Simulation summary

The Au(W) defect in 2H-Se2W was studied in DD-RSH-CAM, where its distance from the Au atom to its nearest neighbour, Se (charge -2) equals 2.46 Å and its displacement of the Au atom from the lattice site (charge -2) equals 0.63 Å.